Na3SbSe3 in P213, #198
functional: r2SCAN
electron effective mass: 1.53 m0

KNa2TaS4 in P-421c, #114
functional: r2SCAN+rVV10
calculated density: 3.38 g/cm³
energy relative to the most stable decomposition products: -7 meV per atom
cohesive energy: 4.37 eV/atom